DFT results

r²SCAN-D4//ωB97X-D3(BJ) run on dissociative electron ionisation of an isolated MoF₄Cl₂ molecule into MoF₃Cl₂⁺, atomic fluorine and 2 outgoing electrons (remark: not checked against measurements) finished: thermochemical threshold energy at 0 K = 12.90 eV
scalar-relativistic r²SCAN run on pair of neutral P and Se atoms in vacuum, lowest electronic state found, the interaction energy over the bare nuclei's repulsion (remark: not checked against measurements) finished: screening function (1.1 Å apart) = 0.00881, screening function (1.2 Å apart) = 0.00610, screening function (1.3 Å apart) = 0.00397, screening function (1.4 Å apart) = 0.00235, screening function (1.5 Å apart) = 0.00115, screening function (1.6 Å apart) = 0.000290
ωB97X-D3(BJ) run on gaseous Zr(OtBu)2⁺, doublet, cation of: bis(tert-butoxo)zirconium finished: Hirshfeld charge on the Zr atom = 0.99 e, Hirshfeld charge on each tert-butoxo ligand = 0.00 e, Hirshfeld spin population on the Zr atom = 0.97, Hirshfeld spin population on each tert-butoxo ligand = 0.01
PBEsol ΔSCF on r²SCAN+rVV10 geometries run on clean m-ZrO₂(1̄11), C atom (in C3H9Si; bonded to 3 H and Si; one of 3 alike) of the adsorbed product of the step SiMe3(NMe2) → SiMe3* + NMe2*, coverage 0.75 per nm² (remark: not checked against measurements; the product may have lower forms) finished: core-level C 1s binding-energy shift (relative to C bonded to 3 H and Si in gaseous SiMe3(NMe2)) = -0.36 eV